When perovskite SrTiO3 with 4 Sr replaced by Ca in a supercell of 8 formula units (one quasi-random cell, (111) film at 0% biaxial strain, space group P1) is calculated with r2SCAN+rVV10 (remark: not checked against measurements), the effective coordination number of Ca is 8.2, the largest calcium shift from the ideal position is 0.47 Å, the mean Ti–X distance (X = bonded atom) is 1.941 Å, the minimum first-shell bond length R_min of Ti is 1.823 Å, the effective coordination number of Ti is 5.6 and the largest titanium shift from the ideal position is 0.17 Å.
We ran r2SCAN+rVV10 on polar o-ZrO2 with 3.12% of the cations replaced by Ca and 1.56% of the O sites left vacant as compensation ((001) film at 0% biaxial strain, one quasi-random Zr31CaO63 cell) and found that its effective coordination number of Ca is 6.0, its average length of bonds to Ca is 2.301 Å, its effective coordination number of Zr is 6.7, its average length of bonds to Zr is 2.143 Å, its effective coordination number of O is 3.4 and its average length of bonds to O is 2.144 Å.
We ran r2SCAN+rVV10 on wurtzite Al0.75Sc0.25N co-doped with Ca (4.17% of cation sites) and Zr (4.17% of cation sites) (stress-free, one quasi-random Al32Sc12Zr2Ca2N48 cell) and found that its effective coordination number of Ca is 4.1, its average length of bonds to Ca is 2.261 Å, its effective coordination number of N is 3.7 and its average length of bonds to N is 1.947 Å.
We ran r2SCAN+rVV10 on polar orthorhombic (Pca21) HfO2 with Ca on 3.12% of the cation sites and compensating vacancies on 1.56% of the O sites (clamped to the polar phase's (111) plane at +2% biaxial strain, in its own lowest orientation, one quasi-random Hf31CaO63 cell) and found that its effective coordination number of Ca is 6.0, its average length of bonds to Ca is 2.313 Å, its effective coordination number of Hf is 6.6, its average length of bonds to Hf is 2.137 Å, its effective coordination number of O is 3.4 and its average length of bonds to O is 2.140 Å.